[GGA-PBEsol] ScZr2Fe intermetallic, (001) film, thickness ≈ 8 Å, indices referred to the ordered cell, Co substituted for the outermost Fe: density of states within about 0.2 eV of the Fermi energy = 1.353 states/eV per atom, spin polarisation of the electronic states near the Fermi level = -1.44 %, largest local magnetic moment (spin contribution) = 0.447 Bohr magnetons